Calculated properties

When an O atom (in CO; bonded to C, and to 2 Ta of the surface) of reacted W(CO)6 (split into C5O5W (on Ta) and CO (on Ta)) on bare Ta(110) (coverage 0.81 per nm²) is calculated with r2SCAN ΔSCF on r2SCAN+rVV10 geometries (remark: its lab check passed, but had no case like this; other products may be lower), the O 1s binding energy (referenced to the Fermi level, calibrated to one measured line) is 531.67 eV.
We ran r2SCAN with half a core hole on an O atom (neighbours Ga at 1.83 Å (which has 4 O), Ga at 1.85 Å (4 O), Zn at 1.96 Å (4 O)) in a-In–Ga–Zn–O with cation ratio In:Ga:Zn = 1:3:2 (quenched, defect-free, sample ID 7, 1 eV broadening applied, energy calibrant: measured ZnO peak) (remark: such values missed their lab check; a learned potential made the glass) and found that its leading-edge position of the O K-edge XAS at σ_abs = 0.25 Mb is 532.96 eV, its center of gravity of the O K-edge absorption from 528 to 548 eV is 539.23 eV, its location of the 1st of 2 maxima in the O K-edge absorption cross-section is 536.1 eV and its position of the 2nd of 2 oxygen K-edge absorption peaks is 538.3 eV.
When the reaction O-Si(OEt)3* → O-SiH(OEt)2* + MeCH=O (β-hydride elimination; following O-H* + Si(OEt)4 → O-Si(OEt)3* + EtOH; the grafted Si is bonded to one O of the surface) on hydroxylated α-cristobalite SiO2(101) with 4.9 single silanols per nm² (periodic surface cell, 1.63 nm²) is calculated with ωB97M-V//r2SCAN+rVV10 (remark: not checked against measurements), the E_act is 3.41 eV and the ΔE‡_rev (adsorbed products) is 1.51 eV.
We ran DFT (r2SCAN) on B diffusion along the coincidence interface of Rh(111) with Si-terminated 3C-SiC(111) (matched at 4:3 surface cells, rotated by 30°, SiC strained by 0.7% and 0.7%) (remark: this method missed its lab check; an idealized interface) and found that its interstitial B Em ∥ [-101] is 1.59 eV and its interstitial B Em ∥ [1-21] is 1.59 eV.